Simulation summary

When the (10-10) surface of Sc4AgIn2Ga (R-3m) (4.2 Å film) is calculated with PBEsol, the electronic density of states near the Fermi level (within about 0.2 eV) is 1.115 states/eV per atom.